Simulation summary

Compound, Symmetry, System, Functional, Result
α-cobalt(II) metavanadate, -, (001) facet, "HSE06, as a correction to r2SCAN+rVV10", ionisation potential at the HSE06 level 7.01 eV; E_vac − EC (HSE06) 4.01 eV
intermetallic CaMg₅, P6̄2m, -, DFT-r2SCAN, enthalpy of formation -0.02 eV per atom